scheelite-type LaAsO4, substitutional Sb impurity at the As site, substituted fraction x = 1/10; PET-OMat-S (machine-learned potential); ΔE_sub 0.4 eV
Ta2PdS6 (space group C2/m, #12), substitutional Ru impurity at the Ta site, substituted fraction x = 1/6; HSE06+D3(BJ); ΔE_sub 3.5 eV
Sr5Zn6 (space group C2/m), Ga substituting for Zn (site 3 of 3), 1 in 18; r2SCAN+D3(BJ)-ATM; ΔE_sub -0.5 eV
RhBiSe (space group P2_13, #198), substitutional Ru impurity at the Rh site, substituted fraction x = 1/8; LAK (remark: doubtful: it includes the strain energy of another functional's geometry); ΔE_sub 1.1 eV